Ni3In2Sn [R32] by BEEF-vdW (remark: doubtful) -> energy relative to the composition-weighted average of NiSn and NiIn in their P63/mmc forms -1.520 meV per atom
Ni6In5Sn [R32] by BLYP (remark: doubtful: it includes the strain energy of another functional's geometry) -> energy relative to the composition-weighted average of NiSn and NiIn in their P63/mmc forms -1.430 meV per atom